DFT results

With PBE, we obtain for ordered Sn₀.₂₅Si₀.₂₅Ge₀.₅ (P4̄m2) (-3% uniaxial strain along [100]) an atomic volume of 25.4 Å3/atom.